DFT results

crystal & symmetry & functional & result \\
\hline
In$_{4}$SbP$_{3}$ & P$\bar{4}$3m & PET-MAD-S 1.6 (machine-learned potential) & VRH shear modulus G 26.60 GPa; E$_{Hill}$ 69.29 GPa; max. Γ phonon freq. (computed cell) 294.9 1/cm; mixing enthalpy with respect to F$\bar{4}$3m InP and F$\bar{4}$3m InSb 45.83 meV atom⁻¹; polycrystalline Poisson's ratio ν (Hill average) 0.303; H$_{V}$ (empirical estimate) 4.016 GPa \\
SnSiGe$_{2}$ & Cm & r2SCAN & VRH shear modulus G 48.38 GPa; E$_{Hill}$ 117.4 GPa; mixing enthalpy with respect to P63mc SiGe and P63mc SnGe 17.42 meV atom⁻¹; polycrystalline Poisson's ratio ν (Hill average) 0.213; H$_{V}$ (empirical estimate) 7.306 GPa; polycrystalline longitudinal sound velocity 5.197 km/s \\
Ca$_{3}$Ag$_{3}$As$_{2}$P & P$\bar{6}$ & PBEsol & VRH shear modulus G 44.09 GPa; E$_{Hill}$ 110.1 GPa; max. Γ phonon freq. (computed cell) 255.5 1/cm; mixing enthalpy with respect to P$\bar{6}$2m CaAgP and P$\bar{6}$2m CaAgAs 0.540 meV atom⁻¹; polycrystalline Poisson's ratio ν (Hill average) 0.249; polycrystalline longitudinal sound velocity 4.794 km/s \\
β-MgCl2 & P-3m1 & PBEsol+D3(BJ) & VRH shear modulus G 15.33 GPa; E$_{Hill}$ 38.49 GPa; elastic stiffness constant C$_{11}$ 77.35 GPa; elastic stiffness constant C$_{12}$ 19.90 GPa; elastic stiffness constant C$_{13}$ 9.73 GPa; elastic stiffness constant C$_{33}$ 30.15 GPa \\